cubic Laves phase Ir2Sr was studied in PBEsol+SOC, where its D(E) averaged from about 0.2 eV below to about 0.2 eV above E_F equals 1.050 states/eV per atom.
Within RPBE, TiNbCo4Al2 [Pmm2] (-2% uniaxial strain along [001]) is found to have a D(E) averaged from about 0.2 eV below to about 0.2 eV above E_F of 0.900 states/eV per atom.
Within LAK, PbSiGe2 [R3m] (-2% uniaxial strain along [1-100]) is found to have a D(E) averaged from about 0.2 eV below to about 0.2 eV above E_F of 0.103 states/eV per atom.
Within PBE, FeCoPdAu [Pmmm] (+4.5% shear strain between [001] and [100]) is found to have a D(E) averaged from about 0.2 eV below to about 0.2 eV above E_F of 0.824 states/eV per atom, an average Fermi velocity of 3.146 10⁵ m/s, a near-E_F spin polarization of -68.83 % and a maximum spin magnetic moment on a single atom of 3.023 Bohr magnetons.
Within PBEsol, Sr2CoVO6 [P4/mmm] (at 4 GPa) is found to have a D(E) averaged from about 0.2 eV below to about 0.2 eV above E_F of 0.406 states/eV per atom and a near-E_F spin polarization of -58.60 %.
Within LDA, heazlewoodite (Ni3S2) (biaxially strained by +3.6% in the (11-20) plane, cell otherwise fixed) is found to have a D(E) averaged from about 0.2 eV below to about 0.2 eV above E_F of 0.409 states/eV per atom, an E_strained − E_unstrained of 34.63 meV atom⁻¹ and a mean biaxial stress (tension positive) of 11.32 GPa.
CoRu3 [P-6m2] (under biaxial strain of +2% in the (0001) plane) was studied in PBE, where its D(E) averaged from about 0.2 eV below to about 0.2 eV above E_F equals 1.259 states/eV per atom and its average Fermi velocity equals 3.455 10⁵ m/s.
Co2AlGa [Fm-3m] (on the lattice of Co2MnGa) was studied in LDA, where its D(E) averaged from about 0.2 eV below to about 0.2 eV above E_F equals 0.548 states/eV per atom, its average Fermi velocity equals 2.936 10⁵ m/s and its maximum spin magnetic moment on a single atom equals 0.000 Bohr magnetons.
WSnYbO6 [P4mm] was studied in PBEsol (remark: 4f levels left out), where its D(E) averaged from about 0.2 eV below to about 0.2 eV above E_F equals 0.701 states/eV per atom.
Within r2SCAN+rVV10, ordered RuCl1.5Br1.5 [Amm2] (+1% uniaxial deformation along [100]) is found to have a D(E) averaged from about 0.2 eV below to about 0.2 eV above E_F of 0.712 states/eV per atom.
Within PBE, CrTiC2 [R-3m] (+1% uniaxial deformation along [11-20]) (remark: doubtful) is found to have a D(E) averaged from about 0.2 eV below to about 0.2 eV above E_F of 0.524 states/eV per atom, an average Fermi velocity of 2.707 10⁵ m/s, an E_strained − E_unstrained of 1.337 meV atom⁻¹ and a tension-positive uniaxial stress of 4.466 GPa.
cubic VSrO3 was studied in revTPSS, where its D(E) averaged from about 0.2 eV below to about 0.2 eV above E_F equals 0.333 states/eV per atom and its near-E_F spin polarization equals 19.81 %.